DFT (r2SCAN) gives Ti$_{2}$TaV$_{3}$C$_{4}$ (#164) (pressurized to 4 GPa) a change in volume of -1.996 %.

DFT (r2SCAN) predicts that SnGe$_{12}$Si (#160) (pressurized to 6 GPa) has a change in volume of -7.066 %.

DFT (r2SCAN) gives T-YNbO$_{4}$ (pressurized to 8 GPa) a change in volume of -5.069 %.

DFT (r2SCAN) predicts that SrAu2Ga2 (P4/nmm) (at 1 GPa) has a change in volume of -1.223 %.

hybrid DFT (HSE06) predicts that CsZnCdBO3Cl2 (R3) (at 0.5 GPa) has a change in volume of -1.898 %.

r2SCAN+D3(BJ) gives WNb$_{2}$S$_{6}$ (#187) (pressurized to 0.5 GPa) a change in volume of -1.154 %.

hybrid DFT (HSE06) gives CsSrBi (#129) (pressurized to 3 GPa) a change in volume of -14.01 %.

DFT (r2SCAN) predicts that Ti4SnC2Se (P-6m2) (at 5 GPa) has a change in volume of -2.985 %.

r2SCAN+rVV10 predicts that GeSi$_{6}$C$_{3}$ (#160) (pressurized to 1.5 GPa) (remark: doubtful: the cell's symmetry or starting geometry may have kept it from a lower structure) has a change in volume of -3.193 %.

DFT (r2SCAN) gives MoPt$_{4}$Ni$_{3}$ (#139) (pressurized to 6 GPa) a change in volume of -2.181 %.

DFT (r2SCAN) predicts that PtNi3Si2 (P-6m2) (at 3 GPa) has a change in volume of -1.337 %.

DFT (r2SCAN) predicts that TaMoN (#129) (pressurized to 6 GPa) has a change in volume of -1.792 %.

DFT (r2SCAN) predicts that CuRh$_{5}$Al$_{9}$ (#146) (pressurized to 3 GPa) has a change in volume of -1.893 %.

DFT-PBEsol gives LaGdNi4Ga2 (P-6m2) (at 12 GPa) a change in volume of -10.22 %.

DFT-PBEsol gives MnCoZn$_{2}$ (#139) (pressurized to 6 GPa) a change in volume of -3.766 %.

DFT (r2SCAN) predicts that RbAg$_{3}$I$_{6}$ (#65) (pressurized to 6 GPa) has a change in volume of -18.13 %.

DFT (r2SCAN) gives ordered Cd$_{0.375}$Hg$_{0.125}$Zn$_{0.5}$Se (#160) (pressurized to 1.5 GPa) a change in volume of -2.501 %.

DFT (r2SCAN) predicts that Sn3Zn2Te5 (R-3m) (at 6 GPa) has a change in volume of -9.338 %.

DFT (r2SCAN) predicts that Mg3Ag2P2S (P4/mmm) (at 16 GPa) has a change in volume of -13.38 %.

DFT (r2SCAN) predicts that Sc$_{4}$RhAu$_{2}$Ga (#166) (pressurized to 6 GPa) has a change in volume of -4.644 %.

r2SCAN+D3(BJ) predicts that SbGaSeTe2 (R3m) (at 1 GPa) has a change in volume of -3.087 %.

DFT (r2SCAN) predicts that Bi$_{4}$Ti$_{3}$O$_{12}$ (#139) (pressurized to 5 GPa) has a change in volume of -3.298 %.

DFT (r2SCAN) predicts that TaMo$_{8}$ (#139) (pressurized to 3 GPa) has a change in volume of -1.103 %.

HSE06+D3 gives CS14 (R-3m) (at 1 GPa) a change in volume of -10.89 %.